PBEsol run on Al4CO4 in Cmc21, No. 36, (001) biaxial strain, ε∥ = +1%, ε⊥ = 0 (remark: without LO-TO splitting) finished: highest phonon wavenumber at q = 0 (without LO–TO splitting) = 872 1/cm
r2SCAN run on magnesium cadmium zinc selenide MgCd3Zn2Se6 in P3m1, No. 156, biaxial ε∥ = +2.4%, (11-20) plane (remark: without LO-TO splitting) finished: highest phonon wavenumber at q = 0 (without LO–TO splitting) = 300 1/cm